Computed values

| formula | space group | system | functional | remark | result |
|---|---|---|---|---|---|
| NbTaHf2Se8 | - | freestanding sheet | PET-OMat-S (machine-learned potential) | - | ΔE_f -1.1 eV/atom |
| ordered W0.25Mo0.75S2 | Pmm2 | Re_Mo defect (site 3 of 3), substituted fraction x = 1/6 | PET-OMat-S+D3(BJ) (machine-learned potential) | - | substitution energy E_sub 1.3 eV |
| ordered SnS1.5Se0.5 | Cm | freestanding sheet, 1 layer thick | r²SCAN+rVV10 | doubtful | ionization potential (IP) 6.8 eV |
| Co3FeS8 | R-3 | - | PBE | - | cell parameter a 7.747 Å; unit-cell parameter c 9.493 Å |
| hexagonal Li3P | P63/mmc | Ge substituting for P, under +2% of biaxial strain in the (0001) plane, 5.56% Ge | HSE06+D3(BJ) | doubtful | total magnetic moment per cell 1 Bohr magnetons |
| Mo3WS7Se | P3m1 | neutral Mo_W defect, 48-atom host supercell, chemical potentials taken from the elemental phases | r²SCAN+D3(BJ)-ATM | doubtful: it includes the strain energy of another functional's geometry | defect formation energy -0.2 eV |
| PbMgSSe(11-20) surface | R3m | 6.1 Å slab | PBE | - | average distance from each atom to its closest neighbor 2.587 Å; separation of the film's two opposite outermost atomic planes 4.296 Å; minimum atomic pair distance r_min 2.381 Å |
| Hf3S4 | C2/m | - | PBEsol | - | DOS within ~0.2 eV of E_F 0.362 states/eV per atom |